Calculated properties

## CoCu (space group Pmm2)
DFT-PBE results
DOS within ~0.2 eV of EF: 1.066 states/eV per atom
spin polarization P close to the Fermi level: -68.77 %
largest on-site spin moment: 1.567 μ_B

## hexagonal close-packed technetium, ε_[1-100] = -1.2%, uniaxial
DFT-PBE results
DOS within ~0.2 eV of EF: 1.023 states/eV per atom
Fermi velocity averaged over the Fermi surface: 4.936 10⁵ m/s
ΔE vs. the undeformed cell: 2.012 meV atom⁻¹
uniaxial stress (tension positive): -3.941 GPa

## InSb (indium antimonide) (space group #123), 0.5 GPa
DFT-PBEsol results
DOS within ~0.2 eV of EF: 0.524 states/eV per atom
Fermi velocity averaged over the Fermi surface: 11.01 10⁵ m/s

## BiTaSe4 (space group #187)
DFT-r2SCAN results
DOS within ~0.2 eV of EF: 0.705 states/eV per atom

## Cu3Au-type PdCu3, -4.5% biaxial strain parallel to (001), zero out-of-plane strain
revPBE results
DOS within ~0.2 eV of EF: 0.339 states/eV per atom
Fermi velocity averaged over the Fermi surface: 7.491 10⁵ m/s

## HfZr2Se6 (space group #71)
DFT (LDA) results
remark: doubtful
DOS within ~0.2 eV of EF: 0.392 states/eV per atom

## TiN (titanium nitride) (space group #225), with the lattice vectors of HfN
DFT-r2SCAN results
DOS within ~0.2 eV of EF: 0.544 states/eV per atom
Fermi velocity averaged over the Fermi surface: 5.825 10⁵ m/s

## WMo2 (space group #69)
DFT-PBE results
DOS within ~0.2 eV of EF: 0.538 states/eV per atom
Fermi velocity averaged over the Fermi surface: 7.772 10⁵ m/s

## Ag2CuIn (space group P3m1)
DFT-PBEsol results
remark: doubtful: the k-mesh, or the interpolation on it, may be too coarse
DOS within ~0.2 eV of EF: 0.305 states/eV per atom

## LaGa2 (space group #191)
DFT-PBE results
DOS within ~0.2 eV of EF: 0.541 states/eV per atom
Fermi velocity averaged over the Fermi surface: 4.792 10⁵ m/s

## Sn2Pb3Si3 (space group #160), +2% biaxial strain parallel to (0001), zero out-of-plane strain
DFT-PBEsol results
DOS within ~0.2 eV of EF: 0.136 states/eV per atom
ΔE vs. the undeformed cell: 8.040 meV atom⁻¹
average in-plane stress (tensile positive): 1.863 GPa

## Fe3Ni2 (space group #12)
DFT-PBEsol results
DOS within ~0.2 eV of EF: 1.135 states/eV per atom
largest on-site spin moment: 2.507 μ_B
experiment: Fe0.6Ni0.4 (alloy, Fm-3m): ordered moment = 2.44 μB (polycrystal, for Fe, 298 K, disordered, neutron scattering)

## Ti3VSi4 (space group Pmmm)
TPSS results
DOS within ~0.2 eV of EF: 0.637 states/eV per atom

## ZrTiIr4 (space group F-43m)
DFT-PBEsol results
DOS within ~0.2 eV of EF: 1.081 states/eV per atom

## CeMg (space group #221)
PW91 results
remark: doubtful
DOS within ~0.2 eV of EF: 3.431 states/eV per atom

## Ta2W (space group #69)
DFT-PBEsol results
DOS within ~0.2 eV of EF: 0.912 states/eV per atom
Fermi velocity averaged over the Fermi surface: 5.684 10⁵ m/s

## ScTaIn2As2 (space group #22), under biaxial strain of +2.25% in the (001) plane
PW91 results
DOS within ~0.2 eV of EF: 0.555 states/eV per atom
ΔE vs. the undeformed cell: 10.35 meV atom⁻¹
average in-plane stress (tensile positive): 3.496 GPa

## Ni4GeSi3 (space group R3), -2.25% biaxial strain in the (10-10) plane
DFT (LDA) results
DOS within ~0.2 eV of EF: 0.359 states/eV per atom

## Pt2Cu2Al (space group #139)
DFT-PBEsol results
DOS within ~0.2 eV of EF: 0.220 states/eV per atom

## In2Sb2PAs3 (space group #25)
DFT-r2SCAN results
DOS within ~0.2 eV of EF: 0.233 states/eV per atom

## FeCoPd2 (space group #119)
DFT-PBE results
DOS within ~0.2 eV of EF: 1.062 states/eV per atom
Fermi velocity averaged over the Fermi surface: 2.608 10⁵ m/s
spin polarization P close to the Fermi level: -72.24 %
largest on-site spin moment: 3.000 μ_B
direction-averaged ωp: 5.637 eV
Drude ħω_p (ab-plane component): 5.568 eV

## Pd3IrPt2Ge3 (space group Pm), +3% biaxial strain in the (010) plane
r2SCAN+rVV10 results
DOS within ~0.2 eV of EF: 0.352 states/eV per atom

## Cr2Tl (space group #139), +3% biaxial strain parallel to (001), zero out-of-plane strain
DFT-PBE results
DOS within ~0.2 eV of EF: 1.087 states/eV per atom
Fermi velocity averaged over the Fermi surface: 2.730 10⁵ m/s
ΔE vs. the undeformed cell: 26.76 meV atom⁻¹
average in-plane stress (tensile positive): 9.007 GPa

## YHfC4 (space group #47)
DFT-PBEsol results
DOS within ~0.2 eV of EF: 0.208 states/eV per atom